a mean-field microkinetic model on rev-vdW-DF2 (worse than guessing on published processes) predicts that ABC-type thermal ALD of Rh on Rh(111) (A = Rh(acac)3, B = O3, C = H2) (doses: 10 Pa for 2 s then 100 Pa for 10 s then 100 Pa for 10 s, with 5 s purges, acac: acetylacetonate) (remark: this model missed its lab check; the model has no sink for the precursor's carbon, so any that stays limits growth; no growth of Rh; that may be false, as this functional puts deposition too far uphill) has a net Rh atom uptake per ALD cycle at 100 °C of 0.017 atoms/nm².